{"compound": "(110) tetragonal CaY8 surface", "space_group": "I4/mmm", "system": "22.6 Å thick film", "method": "hybrid DFT (HSE06)", "calculated bandgap energy [eV]": 0.00}
{"compound": "Rb2NaZrOF5", "space_group": "I4mm", "system": "(100) surface, 6.1 Å film", "method": "hybrid DFT (HSE06)", "calculated bandgap energy [eV]": 5.72}
{"compound": "trigonal IrPt2", "space_group": "P-3m1", "method": "vdW-DF-cx", "calculated bandgap energy [eV]": 0.00}
{"compound": "hexagonal LaPdSi", "space_group": "P63/mmc", "method": "hybrid DFT (HSE06)", "calculated bandgap energy [eV]": 0.00}
{"compound": "MgYSn2", "space_group": "I4/mmm", "method": "DFT (LDA)", "calculated bandgap energy [eV]": 0.00}
{"compound": "(11-20) rhombohedral VSnO2 surface", "space_group": "R-3m", "system": "4.6 Å thick film", "method": "hybrid DFT (HSE06)", "calculated bandgap energy [eV]": 0.00}
{"compound": "(110) tetragonal TaCu2Al surface", "space_group": "P4/mmm", "system": "10.1 Å thick film", "method": "DFT (r2SCAN)", "calculated bandgap energy [eV]": 0.00}
{"compound": "monoclinic Ga4TaNb3O16", "space_group": "C2", "method": "hybrid DFT (HSE06)", "calculated bandgap energy [eV]": 4.82}
{"compound": "Cs2LiAgBr2Cl2", "space_group": "Pmm2", "method": "M11", "calculated bandgap energy [eV]": 8.63}
{"compound": "(010) monoclinic Y3FeAg surface", "space_group": "P21/m", "system": "5.7 Å thick film", "method": "hybrid DFT (HSE06)", "calculated bandgap energy [eV]": 0.00}
{"compound": "(100) monoclinic Hg3Zn2Te5 surface", "space_group": "C2", "system": "20.0 Å thick film", "method": "vdW-DF3-opt2", "calculated bandgap energy [eV]": 0.55}
{"compound": "(110) cubic RhCoZnSn surface", "space_group": "F-43m", "system": "8.6 Å thick film", "method": "HISS", "calculated bandgap energy [eV]": 0.00}
{"compound": "(001) orthorhombic UWC2 surface", "space_group": "Pnma", "system": "11.0 Å thick film", "method": "DFT-PBEsol", "calculated bandgap energy [eV]": 0.00}
{"compound": "V3Rh", "space_group": "Pm-3n", "method": "BLYP", "calculated bandgap energy [eV]": 0.00, "expt.": "band gap = 0 eV (A15, a metal, no gap)"}
{"compound": "rhombohedral TiSn2S6", "space_group": "R-3", "method": "r2SCAN+D3(BJ)", "calculated bandgap energy [eV]": 0.33}
{"compound": "Ti4Nb3Pt2", "system": "(10-10) film, about 8 Å thick (on the ordered crystal's own axes), with Au for the outermost Pt", "method": "HSE12s", "calculated bandgap energy [eV]": 0.00}
{"compound": "(100) orthorhombic Sr3AsBi surface", "space_group": "Pmmn", "system": "7.2 Å thick film", "method": "hybrid DFT (HSE06)", "calculated bandgap energy [eV]": 0.41}
{"compound": "CaY2Zn2", "space_group": "P4/mbm", "method": "DFT-PBEsol", "calculated bandgap energy [eV]": 0.00}
{"compound": "monoclinic Sn2Ge2S3Se5", "space_group": "Pm", "system": "2D sheet, 1L", "method": "HSE06+D3", "calculated bandgap energy [eV]": 1.15}
{"compound": "Y3Ge4", "space_group": "Cmcm", "method": "DFT (r2SCAN)", "calculated bandgap energy [eV]": 0.00}
{"compound": "Y5ScN6", "space_group": "C2/m", "method": "HISS", "calculated bandgap energy [eV]": 1.61}
{"compound": "(10-10) trigonal La2Pd6Al surface", "space_group": "P-3m1", "system": "14.9 Å thick film", "method": "DFT (r2SCAN)", "calculated bandgap energy [eV]": 0.00}
{"compound": "Al5N2AsSb2", "space_group": "Imm2", "method": "MN12-SX", "calculated bandgap energy [eV]": 0.00}
{"compound": "tetragonal lithium metagallate", "space_group": "I-42d", "method": "hybrid DFT (HSE06)", "calculated bandgap energy [eV]": 5.07, "expt.": "LiGaO2 (orthorhombic, Pna21): band gap = 5.6 eV"}